DFT results

PET-OMAD-S (machine-learned potential) predicts that Sc3RuIr2Al3 (space group P-62m, no. 189) has an incompressibility of 134 GPa.
PET-MAD-S 1.6 (machine-learned potential) predicts that Hg2ZnSTe2 (space group I-4m2, no. 119) has an incompressibility of 47 GPa.
MACE-MPA-0 (machine-learned potential) predicts that Ba4RuAu (space group C2/m) has an incompressibility of 12 GPa.
In the lab, PbTe (Fm-3m) shows a bulk modulus of 40.1 GPa. PET-MAD-S 1.6 (machine-learned potential) predicts that rock-salt lead telluride (space group Fm-3m, no. 225) has an incompressibility of 39 GPa.
PET-OMat-S (machine-learned potential) predicts that Hf3Pd4Si4 (space group Immm) (on the lattice of Nb3Pd4Si4) has an incompressibility of 198 GPa.
PET-OMat-S (machine-learned potential) gives V5AlC2 (space group Immm, no. 71) an incompressibility of 194 GPa.
GAM gives Mg2Cd2S3Se (space group Cmm2) an incompressibility of 48 GPa.
SevenNet-0+D3(BJ) (machine-learned potential) predicts that As4SO7 (space group P-1) has an incompressibility of 10 GPa.
DFT-r2SCAN predicts that Al2BP2As (space group I-4m2, no. 119) has an incompressibility of 100 GPa.
DFT-PBEsol gives TaPt2 (space group Fd-3m) (on the lattice of TaCo2) an incompressibility of 923 GPa.
DFT-r2SCAN gives VIn4 (space group Im-3m, no. 229) an incompressibility of 62 GPa.
DFT-PBEsol predicts that BaSrCl4 (space group P4/mmm) has an incompressibility of 36 GPa.
PET-OMat-S (machine-learned potential) gives Y4Au2ZnGa (space group R-3m) an incompressibility of 71 GPa.
DFT-PBEsol predicts that V5Mo4 (space group P-3m1, no. 164) has an incompressibility of 235 GPa.
MACE-MPA-0+D3(BJ) (machine-learned potential) gives Sn6H12N3OP (space group R3m, no. 160) an incompressibility of 14 GPa.
PET-OMat-S (machine-learned potential) predicts that ScAgSn2Se4 (space group P1, no. 1) has an incompressibility of 47 GPa.
DFT-r2SCAN predicts that MnPt5Ga4 (space group P4/mmm, no. 123) has an incompressibility of 185 GPa.
DFT-PBEsol gives HgCd3SeTe3 (space group Cm, no. 8) an incompressibility of 43 GPa.
MACE-MPA-0 (machine-learned potential) gives NbMnNiAl (space group F-43m, no. 216) (in the unit cell of NbMnIrAl) an incompressibility of 94 GPa.
DFT-PBEsol predicts that Cd2PtSSe2 (space group P-3m1) has an incompressibility of 84 GPa.
DFT-HSE06 gives cadmium ferrite (space group Imma, no. 74) (in the unit cell of MgFe2O4) an incompressibility of 276 GPa.
PET-OMat-S (machine-learned potential) gives Ni4Al (space group I4/m, no. 87) an incompressibility of 187 GPa.
SevenNet-0 (machine-learned potential) gives HfPtCuIn (space group F-43m, no. 216) an incompressibility of 162 GPa.
PET-OMat-S (machine-learned potential) predicts that CoPtAuAgSn4 (space group Cm) has an incompressibility of 83 GPa.
HSE12s predicts that AuCu2Ag (space group P4/mmm, no. 123) has an incompressibility of 112 GPa.
DFT-PBEsol gives SnGeO4 (space group Cmmm) an incompressibility of 211 GPa.
DFT-PBEsol gives LiTaRhTl (space group F-43m, no. 216) an incompressibility of 158 GPa.
PET-MAD-S 1.6 (machine-learned potential) predicts that BeAg2GeTe4 (space group Ama2, no. 40) has an incompressibility of 43 GPa.
DFT-r2SCAN predicts that HfTiNbGe (space group P4mm) has an incompressibility of 137 GPa.
DFT-PBEsol gives Ti2CoPt2Si4 (space group P-3m1) an incompressibility of 172 GPa.
MACE-MPA-0 (machine-learned potential) gives Ba2UMnO6 (space group Fm-3m) an incompressibility of 114 GPa.
rVV10 gives C4H4I2CdN2 (space group C2/c, no. 15) an incompressibility of 17 GPa.